DFT (LDA) run on anatase phase of TiO2, (112) film, -2% epitaxial strain, C2/c phase, ideal anatase axes, a ≤ b, monodomain, at constant strain and T = 0 K (remark: the same calculation in r2SCAN+rVV10 missed its lab check) finished: large-signal out-of-plane permittivity over ±1 MV/cm = 51.8, induced out-of-plane polarisation at a field of 1 MV/cm = 4.50 μC/cm², energy stored per unit volume at a through-thickness field of 1 MV/cm = 2.25 J/cm³
DFT (LDA) run on coherent, periodic (110) multilayer of perovskite-phase SrTiO3 and BaTiO3, 1 and 3 cation planes in turn, stress-free, space group Pm, pseudocubic axes a ≤ b, single domain at 0 K and fixed strain (remark: the same calculation in r2SCAN+rVV10 missed its lab check; seems to include a switch that may be irreversible; the cell is polar, so this may be a frozen ferroelectric's response; omits the quantum motion that keeps real SrTiO3 non-polar) finished: out-of-plane dielectric constant between fields of ±1 MV/cm = 331, induced dipole moment per unit volume perpendicular to the layers at 1 MV/cm = 29.22 μC/cm², energy storage density (ESD) for a cross-plane field of 1 MV/cm = 3.74 J/cm³